Computed values

## amorphous In-Ga-Zn oxide (In:Ga:Zn = 3:1:1), Zn atom (bonded to 5 O; 3.69 Å from the defect) at an O vacancy (charge 0; the missing O was bonded to 2 In and 1 Zn; nearest metals In at 1.7 Å, Zn at 1.8 Å, In at 1.9 Å, In at 3.3 Å and Zn at 3.3 Å)
LAK on r2SCAN geometries results
remark: such values missed their lab check; a learned potential made the glass; it may ionize in a larger cell; includes a lasting rearrangement of the glass
quadrupole coupling C_Q of ⁶⁷Zn: 12.8 MHz

## amorphous 5:1:3 indium-gallium-zinc oxide, Zn atom (bonded to 4 O at 1.97 to 2.02 Å), defect-free, quenched sample 3
r2SCAN with semicore states results
remark: such values missed their lab check; a learned potential made the glass; the sign means little, as η is near 1
quadrupole coupling C_Q of ⁶⁷Zn: -12.4 MHz